## dissociative electron capture by gaseous TaO(OH) to give Ta(OH)⁻ and atomic oxygen
B2GP-PLYP-D3(BJ)//ωB97X-D3(BJ) results
remark: not checked against measurements
thermochemical threshold energy at 0 K: 7.88 eV

## gas-phase dissociative attachment (e + ScCl3(OH2) → H2O + ScCl3⁻)
ωB97M-V//ωB97X-D3(BJ) results
remark: not checked against measurements
thermochemical threshold energy at 0 K: -0.69 eV

## the gas-phase dissociative ionization e⁻ + SiF3(OSiMe3) → SiF3⁺ + OSiMe3 + 2 e⁻
B2GP-PLYP-D3(BJ)//ωB97X-D3(BJ) results
remark: not checked against measurements
thermochemical threshold energy at 0 K: 15.42 eV

## gas-phase dissociative electron attachment e⁻ + n-C3F7OCF=CF2 → CF2OCFCF2 + C2F5⁻, parent molecule: perfluoro(propyl vinyl ether)
ωB97M-V//ωB97X-D3(BJ) results
remark: not checked against measurements
thermochemical threshold energy at 0 K: 2.01 eV

## gas-phase dissociative ionization e⁻ + BH3(NHMe2) → BH3 + HNMe2⁺ + 2 e⁻
ωB97M-V//ωB97X-D3(BJ) results
remark: not checked against measurements
thermochemical threshold energy at 0 K: 9.69 eV

## gas-phase dissociative ionization e⁻ + MgCp(NHMe) → Mg(NHMe)⁺ + Cp + 2 e⁻
B2GP-PLYP-D3(BJ)//ωB97X-D3(BJ) results
remark: not checked against measurements
thermochemical threshold energy at 0 K: 10.59 eV

## gas-phase ion-pair formation e⁻ + Si(NMe2)(OH) → Si(OH)⁺ + NMe2⁻ + e⁻
PBE0-D3(BJ)//ωB97X-D3(BJ) results
remark: not checked against measurements
thermochemical threshold energy at 0 K: 10.23 eV

## gas-phase dissociative ionization e⁻ + Si(OH)3(OMe) → Si(OH)3⁺ + OCH3 + 2 e⁻
ωB97M-V//ωB97X-D3(BJ) results
remark: not checked against measurements
thermochemical threshold energy at 0 K: 11.92 eV

## gas-phase negative ion formation via e⁻ + CH2FCF2 → C2HF3 + H⁻, parent molecule: 1,1,2-trifluoroethyl radical
ωB97M-V//ωB97X-D3(BJ) results
remark: not checked against measurements
thermochemical threshold energy at 0 K: 1.04 eV

## neutral loss of NH3 on electron ionization of gaseous AlCl(NH3) (products: AlCl⁺ + NH3 + 2 e⁻)
CCSD(T)//ωB97X-D3(BJ) results
remark: not checked against measurements
thermochemical threshold energy at 0 K: 9.68 eV

## ZnBr⁺ + F + 2e⁻ channel in electron ionization of gaseous ZnFBr
ωB97M-V//ωB97X-D3(BJ) results
remark: not checked against measurements
thermochemical threshold energy at 0 K: 13.77 eV

## gas-phase dissociative electron attachment e⁻ + HfH(NMe2)2 → Hf(NMe2)2⁻ + H
B2GP-PLYP-D3(BJ)//ωB97X-D3(BJ) results
remark: not checked against measurements
thermochemical threshold energy at 0 K: 2.96 eV

## the gas-phase dissociative electron attachment e⁻ + ZnCl2(AsH3) → ZnCl(AsH3)⁻ (as loosely held pieces) + Cl
CCSD(T)//ωB97X-D3(BJ) results
remark: not checked against measurements
thermochemical threshold energy at 0 K: 2.41 eV

## the gas-phase dissociative electron attachment e⁻ + AsHPh → AsH + Ph⁻
PBE0-D3(BJ)//ωB97X-D3(BJ) results
remark: not checked against measurements
thermochemical threshold energy at 0 K: 2.17 eV

## Br⁻ + ZrClBr⁺ ion-pair channel of gas-phase ZrClBr2 under electron impact
ωB97M-V//ωB97X-D3(BJ) results
remark: not checked against measurements
thermochemical threshold energy at 0 K: 8.44 eV

## gas-phase dissociative ionization e⁻ + AlH3(PMe3) → AlH3 + PMe3⁺ + 2 e⁻
B2GP-PLYP-D3(BJ)//ωB97X-D3(BJ) results
remark: not checked against measurements
thermochemical threshold energy at 0 K: 8.81 eV

## the gas-phase ion-pair formation e⁻ + Y(iPr-fmd) → Y⁺ + iPr-fmd⁻ + e⁻, iPr-fmd: N,N'-diisopropylformamidinato
PBE0-D3(BJ)//ωB97X-D3(BJ) results
remark: not checked against measurements; a ground state's spin is unsure
thermochemical threshold energy at 0 K: 8.88 eV

## the gas-phase dissociative ionization e⁻ + pyrrole → C4H4N⁺ (SMILES C1=C[N]C=C1) + H + 2 e⁻
B2GP-PLYP-D3(BJ)//ωB97X-D3(BJ) results
remark: this method's mean absolute error is over its lab check's limit; a ground state's spin is unsure
thermochemical threshold energy at 0 K: 13.08 eV

## dissociative electron capture by gaseous SiF3Cl to give SiF2Cl⁻ and atomic fluorine
ωB97M-V//ωB97X-D3(BJ) results
remark: not checked against measurements
thermochemical threshold energy at 0 K: 4.14 eV

## MoO(NH2)⁺ + Cl + 2e⁻ channel in electron ionization of gaseous MoOCl(NH2)
PBE0-D3(BJ)//ωB97X-D3(BJ) results
remark: not checked against measurements; a ground state's spin is unsure
thermochemical threshold energy at 0 K: 12.04 eV

## gas-phase dissociative electron attachment e⁻ + Ta(NMe2) → Ta⁻ + NMe2
PBE0-D3(BJ)//ωB97X-D3(BJ) results
remark: not checked against measurements; an atom's spin-orbit lowering may be too small
thermochemical threshold energy at 0 K: 3.43 eV

## Sn(OH)⁺ + O + 2e⁻ channel in electron ionization of gaseous SnO(OH)
B2GP-PLYP-D3(BJ)//ωB97X-D3(BJ) results
remark: not checked against measurements
thermochemical threshold energy at 0 K: 10.11 eV

## gas-phase EI fragmentation pathway IrO2Cl2 + e⁻ → IrO2Cl + Cl⁺ + 2e⁻
CCSD(T)//ωB97X-D3(BJ) results
remark: not checked against measurements; some of this molecule's thresholds have a large triples correction
thermochemical threshold energy at 0 K: 14.01 eV

## PbH⁺ + H + 2e⁻ channel in electron ionization of gaseous PbH2
ωB97M-V//ωB97X-D3(BJ) results
remark: not checked against measurements
thermochemical threshold energy at 0 K: 9.41 eV